Calculated properties

Al<sub>8</sub>Fe<sub>4</sub>Th in I4/mmm
functional: GGA-PBEsol
compression modulus: 137 GPa

Ca<sub>2</sub>GeO<sub>4</sub> in P2<sub>1</sub>/c
functional: MACE-MPA-0 (machine-learned potential)
compression modulus: 71 GPa